DFT results

- Rb$_{2}$Pb$_{3}$Cl$_{8}$ [C2/m]: r²SCAN shifted to the HSE06 gap + SOC refractive index at 589 nm (at 5° from a) 1.86, refractive index at 589 nm (nearly perpendicular to the ab plane) 1.88, refractive index at 589 nm (along b) 1.89
- Ba$_{5}$Bi$_{4}$ [Cmce]: r²SCAN+rVV10 shifted to the HSE06 gap refractive index at 589 nm (along a) 3.83, refractive index at 589 nm (along b) 3.67, refractive index at 589 nm (along c) 3.76
- yttrium orthophosphate (YPO$_{4}$) [Cmcm]: r²SCAN shifted to the HSE06 gap refractive index at 589 nm (along a) 1.71, refractive index at 589 nm (along b) 1.78, refractive index at 589 nm (along c) 1.73; vs experiment: YPO4 (xenotime, I41/amd): refractive index 1.721 (at 589 nm, in the basal plane, natural mineral), refractive index 1.816 (at 589 nm, along c, natural mineral)
- ZrGeMoO$_{6}$ [P4$_{2}$nm]: r²SCAN+U shifted to the HSE06 gap refractive index at 589 nm (across c) 2.26, refractive index at 589 nm (along c) 2.22
- La$_{3}$AlS$_{6}$ [Cmc2$_{1}$]: r²SCAN+rVV10 shifted to the HSE06 gap refractive index at 589 nm (along a) 2.48, refractive index at 589 nm (along b) 2.44, refractive index at 589 nm (along c) 2.49
- AgTiO(PO4) [Pna21]: r²SCAN shifted to the HSE06 gap refractive index at 589 nm (along a) 1.94, refractive index at 589 nm (along b) 1.96, refractive index at 589 nm (along c) 1.98
- PbScInCl$_{6}$ [P312]: r²SCAN+rVV10 shifted to the HSE06 gap refractive index at 589 nm (across c) 2.02, refractive index at 589 nm (along c) 1.96
- C$_{15}$H$_{12}$N$_{2}$O$_{4}$S [P-1]: r²SCAN+rVV10 shifted to the HSE06 gap refractive index at 589 nm (at 36° from a) 1.60, refractive index at 589 nm (at 29° from c) 2.07, refractive index at 589 nm (at 28° from b) 3.21
- CmBO3 [Pnma]: r²SCAN shifted to the HSE06 gap refractive index at 589 nm (along a) 1.86, refractive index at 589 nm (along b) 1.92, refractive index at 589 nm (along c) 1.92
- CsPmSiO$_{4}$ [P2$_{1}$/m]: r²SCAN shifted to the HSE06 gap refractive index at 589 nm (perpendicular to the ab plane) 1.72, refractive index at 589 nm (along b) 1.72, refractive index at 589 nm (along a) 1.75
- KLi$_{2}$PbF$_{8}$ [P-1]: r²SCAN shifted to the HSE06 gap refractive index at 589 nm (at 25° from b) 1.43, refractive index at 589 nm (at 33° from c) 1.45, refractive index at 589 nm (at 36° from a) 1.58
- KCdNiCl6 [C2]: r²SCAN+U+rVV10 shifted to the HSE06 gap refractive index at 589 nm (at 22° from a) 1.49, refractive index at 589 nm (along b) 1.97, refractive index at 589 nm (at 19° from c) 1.76
- C$_{12}$H$_{4}$Cl$_{8}$CrN$_{2}$ [C2/c]: r²SCAN+rVV10 shifted to the HSE06 gap refractive index at 589 nm (at 33° from a) 1.96, refractive index at 589 nm (along b) 2.92, refractive index at 589 nm (at 26° from c) 3.22
- CsBrF$_{2}$ [Pnma]: r²SCAN shifted to the HSE06 gap refractive index at 589 nm (along a) 1.67, refractive index at 589 nm (along b) 1.49, refractive index at 589 nm (along c) 1.63
- La$_{2}$WO$_{6}$ [P2$_{1}$2$_{1}$2$_{1}$]: r²SCAN shifted to the HSE06 gap refractive index at 589 nm (along a) 2.15, refractive index at 589 nm (along b) 2.11, refractive index at 589 nm (along c) 2.13
- LiPaTiO$_{5}$ [C2/c]: r²SCAN shifted to the HSE06 gap refractive index at 589 nm (along a) 1.91, refractive index at 589 nm (perpendicular to the ab plane) 2.00, refractive index at 589 nm (along b) 2.00